Simulation summary

With r2SCAN + spin-orbit coupling, we obtain for electrons in Sn2BiYO7 in Imma a Seebeck coefficient at 600 K (doping 1e+18 per cm³) of -550 μV/K, a Seebeck coefficient at 600 K (doping 1e+19 per cm³) of -354 μV/K, a Seebeck coefficient at 600 K (doping 1e+20 per cm³) of -180 μV/K and a Seebeck coefficient at 600 K (doping 1e+21 per cm³) of -74 μV/K.
Calculations on holes in Ca4Bi2Te in I-42d with HSE06 + spin-orbit coupling yield a Seebeck coefficient at 600 K (doping 1e+18 per cm³) of 448 μV/K, a Seebeck coefficient at 600 K (doping 1e+19 per cm³) of 262 μV/K and a Seebeck coefficient at 600 K (doping 1e+20 per cm³) of 119 μV/K.
With r2SCAN + spin-orbit coupling, we obtain for holes in alpha-Y2Si2O7 in P-1 (remark: The holes are so heavy that they may hop rather than move in bands, which the calculation assumes) a Seebeck coefficient at 600 K (doping 1e+18 per cm³) of 762 μV/K, a Seebeck coefficient at 600 K (doping 1e+19 per cm³) of 564 μV/K, a Seebeck coefficient at 600 K (doping 1e+20 per cm³) of 366 μV/K and a Seebeck coefficient at 600 K (doping 1e+21 per cm³) of 168 μV/K.
Calculations on holes in beta-UCdO4 with r2SCAN + spin-orbit coupling (remark: The holes are so heavy that they may hop rather than move in bands, which the calculation assumes) yield a Seebeck coefficient at 600 K (doping 1e+18 per cm³) of 820 μV/K, a Seebeck coefficient at 600 K (doping 1e+19 per cm³) of 621 μV/K, a Seebeck coefficient at 600 K (doping 1e+20 per cm³) of 423 μV/K and a Seebeck coefficient at 600 K (doping 1e+21 per cm³) of 223 μV/K.
Calculations on electrons in LaCaSrSbO6 in Pc with HSE06 + spin-orbit coupling yield a Seebeck coefficient at 600 K (doping 1e+18 per cm³) of -499 μV/K, a Seebeck coefficient at 600 K (doping 1e+19 per cm³) of -304 μV/K, a Seebeck coefficient at 600 K (doping 1e+20 per cm³) of -130 μV/K and a Seebeck coefficient at 600 K (doping 1e+21 per cm³) of -52 μV/K.
With HSE06 + spin-orbit coupling, we obtain for holes in K2B2S7 in C2/c a Seebeck coefficient at 600 K (doping 1e+18 per cm³) of 721 μV/K, a Seebeck coefficient at 600 K (doping 1e+19 per cm³) of 523 μV/K, a Seebeck coefficient at 600 K (doping 1e+20 per cm³) of 326 μV/K and a Seebeck coefficient at 600 K (doping 1e+21 per cm³) of 145 μV/K.
Calculations on holes in tetragonal TlS in I4/mcm with HSE06 + spin-orbit coupling yield a Seebeck coefficient at 600 K (doping 1e+18 per cm³) of 500 μV/K, a Seebeck coefficient at 600 K (doping 1e+19 per cm³) of 304 μV/K and a Seebeck coefficient at 600 K (doping 1e+20 per cm³) of 128 μV/K.
With r2SCAN + spin-orbit coupling, we obtain for holes in ZrCr2O8 in P-3m1 a Seebeck coefficient at 600 K (doping 1e+18 per cm³) of 848 μV/K, a Seebeck coefficient at 600 K (doping 1e+19 per cm³) of 649 μV/K, a Seebeck coefficient at 600 K (doping 1e+20 per cm³) of 451 μV/K and a Seebeck coefficient at 600 K (doping 1e+21 per cm³) of 254 μV/K.
Calculations on holes in SrN2O6 in Pa-3 with r2SCAN + spin-orbit coupling (remark: The holes are so heavy that they may hop rather than move in bands, which the calculation assumes) yield a Seebeck coefficient at 600 K (doping 1e+18 per cm³) of 845 μV/K, a Seebeck coefficient at 600 K (doping 1e+19 per cm³) of 647 μV/K, a Seebeck coefficient at 600 K (doping 1e+20 per cm³) of 448 μV/K and a Seebeck coefficient at 600 K (doping 1e+21 per cm³) of 249 μV/K.
Calculations on electrons in PtSnO4 in I41md with HSE06 + spin-orbit coupling yield a Seebeck coefficient at 600 K (doping 1e+18 per cm³) of -602 μV/K, a Seebeck coefficient at 600 K (doping 1e+19 per cm³) of -406 μV/K, a Seebeck coefficient at 600 K (doping 1e+20 per cm³) of -224 μV/K and a Seebeck coefficient at 600 K (doping 1e+21 per cm³) of -111 μV/K.
With HSE06 + spin-orbit coupling, we obtain for electrons in Ba3SiO5 in I4/mcm a Seebeck coefficient at 600 K (doping 1e+18 per cm³) of -731 μV/K, a Seebeck coefficient at 600 K (doping 1e+19 per cm³) of -532 μV/K, a Seebeck coefficient at 600 K (doping 1e+20 per cm³) of -335 μV/K and a Seebeck coefficient at 600 K (doping 1e+21 per cm³) of -138 μV/K.
With r2SCAN + spin-orbit coupling, we obtain for holes in GaZnPS in R3m a Seebeck coefficient at 600 K (doping 1e+18 per cm³) of 599 μV/K, a Seebeck coefficient at 600 K (doping 1e+19 per cm³) of 402 μV/K, a Seebeck coefficient at 600 K (doping 1e+20 per cm³) of 217 μV/K and a Seebeck coefficient at 600 K (doping 1e+21 per cm³) of 86 μV/K.